{"formula": "wurtzite ZnO", "sg": "P63mc", "case": "Si incorporated on the Zn sublattice, charge +2, atom: Zn with 4 O at 1.94 to 2.14 Å, 3.3 Å from the defect", "xc": "r2SCAN ΔSCF", "remark": "such values missed their lab check, which had only other elements", "change in zinc 2p binding energy from its perfect-crystal value [eV]": 1.13, "Zn 2p initial-state CLS vs. defect-free bulk [eV]": 1.10, "final-state term of the Zn 2p CLS (referenced to the defect-free bulk) [eV]": 0.03}
{"formula": "amorphous Ga-Zn-O with Ga:Zn = 1:2", "case": "Zn atom (neighbours O at 1.91, 1.92, 1.98 and 2.31 Å; nearest metal Ga at 2.78 Å; 2.52 Å from the defect) at an O vacancy (charge +2; the missing O was bonded to 1 Ga and 2 Zn; nearest metals Zn at 2.5 Å, Zn at 2.5 Å, Ga at 2.9 Å, Ga at 3.1 Å and Ga at 3.4 Å)", "xc": "r2SCAN ΔSCF", "remark": "not checked against measurements; a learned potential made the glass; includes a lasting rearrangement of the glass; without the cell's charged background, about 0.2 eV higher per unit of positive charge", "ΔE_B(Zn 2p) with respect to the pristine-film Zn average [eV]": 0.54}